amorphous InGaZnO4, Ga atom (bonded to 4 O; 3.24 Å from the defect) at an O vacancy holding one H (charge -1; as H on metal; the missing O was bonded to 2 In, 1 Ga and 1 Zn; nearest metals In at 1.6 Å, In at 2.0 Å, Zn at 2.2 Å, Ga at 3.3 Å and Ga at 3.4 Å) | LAK on r2SCAN geometries (remark: such values missed their lab check; a learned potential made the glass; metals trap two of the electrons, and in HSE06 such forms are almost never as stable as charge +1) | ⁷¹Ga C_Q: 25.2 MHz